Simulation summary

interstitial H near the interface of nitrided SiO2 on 4H-SiC(11-20) (4.9 Å into the amorphous SiO2 from interface 2, bonded to 1 O at charge +1, bonded to 1 Si at charge -1) was studied in r2SCAN meta-GGA (remark: one site in one model; shallow levels aren't counted; its depth differs with its charge), where its thermodynamically stable charge state with E$_F$ at the 4H-SiC valence band maximum equals 1 e and its defect charge state with the Fermi level at the conduction band edge of 4H-SiC equals -1 e.